Calculated properties

## hexagonal NbB2
r2SCAN results
density: 6.87 g/cm3
decomposition energy (negative if stable): 2 meV atom⁻¹
energy of cohesion: 7.03 eV atom⁻¹
N(E_F): 0.33 per eV per atom
measured: density 6.97 g/cm³ (hexagonal), cohesive energy 480.3 kcal/mol (derived from the formation enthalpy)